According to PBEsol, Rb2ZrBr6 (#87) has a lowest optical phonon frequency at Γ (imaginary shown as negative) of 16.66 cm^-1, a mean high-frequency relative permittivity of 3.626, an isotropically averaged refractive index n(λ → ∞) of 1.904 and a refractive index difference ne − no of -0.005.
At the r2SCAN level, Mg4Sb2O (I4/mmm) (on the lattice of Mg4Bi2O) (remark: without LO-TO splitting) shows a maximum zone-center phonon frequency (no LO-TO splitting) of 360 cm^-1.
According to PET-OMAD-S (machine-learned potential), In2SiO5 (#63) has a mean atomic volume of 12.2 Å^3/atom.
At the revPBE0 level, Ga3NP2 (#119) (-3% strain applied along the [001] axis) shows a computed Eg (direct) of 2.005 eV.
According to HSE06, ordered Ga0.5Al1.5NAs (#156) (remark: without LO-TO splitting) has a maximum zone-center phonon frequency (no LO-TO splitting) of 712 cm^-1.
According to SevenNet-l3i5+D3(BJ) (machine-learned potential), AgAuS (#11) (ε_biax = -2% in the (100) plane) has a lowest optical phonon frequency at Γ (imaginary shown as negative) of 17.68 cm^-1.
At the SOGGA11 level, SrSiF (#166) (remark: doubtful: it relaxed to a cell whose proportions differ from the given one's by over 8%) shows a hole eff. mass (directional harmonic avg.) of 1.930 m_e, a shear modulus (VRH average) of 23.16 GPa, an E_VRH of 55.43 GPa, a Poisson's ratio from the Hill-averaged bulk and shear moduli of 0.197 and an aggregate compressional wave velocity VP of 4.375 km/s.
At the PET-OMat-S (machine-learned potential) level, Rb3InI4 (#65) shows a mean atomic volume of 50.3 Å^3/atom.
At the GAM level, Ag4TiTe4 (#121) (ε_biax = -4.5% in the (110) plane) shows an energy relative to the unstrained structure of 21.20 meV per atom and a mean in-plane stress (negative in compression) of -2.305 GPa.
According to LAK, MgGaAlSe3Te (P1) has an E_f of -0.91 eV atom⁻¹.
At the PET-OMat-S (machine-learned potential) level, Os6AlSi (#123) (same cell size and shape as Ni6AlSi) shows a lowest optical phonon frequency at Γ (imaginary shown as negative) of 112.7 cm^-1.
At the AM05 level, BaMgAl (#139) shows an E_f of -0.09 eV atom⁻¹.